Formula	Symmetry	Case	Method	Remark	Formation energy [eV]
tantalum oxide (Ta<sub>2</sub>O<sub>5</sub>)	Cmmm	P<sub>i</sub> (q = 0) defect, 28-atom supercell, referenced to the pure elements	PET-OMAD-S (machine-learned potential)	-	2.31
K2Se5	C2/m	neutral Se vacancy (4-fold site), 28-atom cell, K-rich	HSE06	doubtful: it includes the strain energy of another functional's geometry	0.44